DFT results

With r2SCAN+rVV10, we obtain for amorphous germanium-tellurium-selenium (23 at.% Ge, 35 at.% Te and 42 at.% Se) (remark: a learned potential made the glass) a density of 4.777 g/cm³, a Young's modulus of 18.0 GPa, a mean coordination of 2.49, a mean bond length of 2.504 Å and a formation energy of -0.0790 eV/atom.

With r2SCAN+rVV10, we obtain for a-Hf14.5Al12Ti8.8O64.7 (remark: a learned potential made the glass) a density of 6.333 g/cm³, a Young's modulus of 152 GPa, a mean coordination of the cations of 5.71, a mean bond length of 1.984 Å and a formation energy of -3.46 eV/atom.

Calculations on a-Ta16.8Ti11.2Bi3.1O68.9 with r2SCAN+rVV10 (remark: a learned potential made the glass) yield a density of 6.812 g/cm³, a Young's modulus of 93.3 GPa, a mean coordination of the cations of 5.69, a mean bond length of 1.995 Å and a formation energy of -3.00 eV/atom.

Calculations on amorphous Co77B12P11 with r2SCAN meta-GGA (remark: a learned potential made the glass) yield a density of 8.145 g/cm³, a mean coordination of 11.9, a mean bond length of 2.426 Å and a formation energy of -0.0438 eV/atom.

With r2SCAN+rVV10, we obtain for a-Hf10Te23.3O66.7 (remark: a learned potential made the glass) a density of 6.238 g/cm³, a Young's modulus of 55.4 GPa, a mean coordination of the cations of 4.71, a mean bond length of 2.018 Å and a formation energy of -1.88 eV/atom.

Calculations on a-Al34.4Y5.6O60 with r2SCAN+rVV10 (remark: a learned potential made the glass) yield a density of 3.479 g/cm³, a Young's modulus of 138 GPa, a mean coordination of the cations of 4.70, a mean bond length of 1.898 Å and a formation energy of -3.32 eV/atom.

With r2SCAN+rVV10, we obtain for amorphous Hf0.82Zr0.1La0.08O0.94N0.68 (remark: a learned potential made the glass) a density of 9.208 g/cm³, a Young's modulus of 159 GPa, a mean coordination of the cations of 6.02, a mean bond length of 2.171 Å and a formation energy of -2.85 eV/atom.

With r2SCAN+rVV10, we obtain for amorphous arsenic-tellurium-selenium (12 at.% As, 50 at.% Te and 38 at.% Se) (remark: a learned potential made the glass) a density of 5.178 g/cm³, a Young's modulus of 16.8 GPa, a mean coordination of 2.24, a mean bond length of 2.617 Å and a formation energy of 0.0717 eV/atom.